Q: What does DFT (r2SCAN) give for tetragonal TiAlN₂ [No. 123]?
A: The theoretical electronic band gap is 0.00 eV.

Q: What does HISS give for ZrTiBSe [P-6m2] (on the lattice of ZrTiCSe)?
A: The theoretical electronic band gap is 0.00 eV.